Calculated properties

formula & space group & case & lab value & method & result \\
\hline
Ba3InO & Imma & - & - & DFT-r2SCAN & density 5.40 g/cc; energy above the lowest-energy combination of other phases -25 meV atom⁻¹; atomisation energy per atom 3.67 eV/atom; Fermi-level density of states 0.67 per eV per atom \\
Zr3Ti3W4Se6S14 & P3 & - & - & r2SCAN+rVV10 & density 5.37 g/cc; energy above the lowest-energy combination of other phases 52 meV atom⁻¹; atomisation energy per atom 5.43 eV/atom; Fermi-level density of states 0.04 per eV per atom \\
Li2Y14SnSi15 & Pmm2 & without spin polarization & - & DFT-r2SCAN & density 4.31 g/cc; atomisation energy per atom 5.00 eV/atom; Fermi-level density of states 0.456 per eV per atom \\
KSr3Nb8O16 & P21/m & without spin polarization & - & DFT-r2SCAN & density 5.64 g/cc; atomisation energy per atom 6.50 eV/atom; Fermi-level density of states 0.077 per eV per atom \\
Ti2TaGa2C2 & P-3m1 & - & - & DFT-r2SCAN & density 7.55 g/cc; energy above the lowest-energy combination of other phases 30 meV atom⁻¹; atomisation energy per atom 6.19 eV/atom; Fermi-level density of states 0.43 per eV per atom \\
SrNb3O6 & P63/mcm & - & - & DFT-r2SCAN & density 5.43 g/cc; energy above the lowest-energy combination of other phases 12 meV atom⁻¹; atomisation energy per atom 6.68 eV/atom; Fermi-level density of states 0.18 per eV per atom \\
NaLaRuH6 & F-43m & - & - & DFT-r2SCAN & density 4.61 g/cc; energy above the lowest-energy combination of other phases -121 meV atom⁻¹; atomisation energy per atom 3.41 eV/atom \\
La3ZrSb5 & P63/mcm & - & - & r2SCAN+rVV10 & density 7.22 g/cc; energy above the lowest-energy combination of other phases -14 meV atom⁻¹; atomisation energy per atom 4.85 eV/atom; Fermi-level density of states 0.35 per eV per atom \\
GaAlTeO6 & P42nm & - & - & DFT-r2SCAN & density 5.92 g/cc; energy above the lowest-energy combination of other phases 3 meV atom⁻¹; atomisation energy per atom 4.88 eV/atom \\
SbSe2 & C2/m & - & - & r2SCAN+rVV10 & density 5.80 g/cc; energy above the lowest-energy combination of other phases 17 meV atom⁻¹; atomisation energy per atom 2.96 eV/atom \\
Ta4Ru5Rh & C2/m & - & - & DFT-r2SCAN & density 14.42 g/cc; energy above the lowest-energy combination of other phases 5 meV atom⁻¹; atomisation energy per atom 7.31 eV/atom; Fermi-level density of states 0.44 per eV per atom \\
B1 SrSe & - & without spin polarization & SrSe (Fm-3m): density = 4.544 g/cm³, cohesive energy = 776 kJ/mol (heats of formation) & DFT-r2SCAN & density 4.48 g/cc; atomisation energy per atom 4.54 eV/atom \\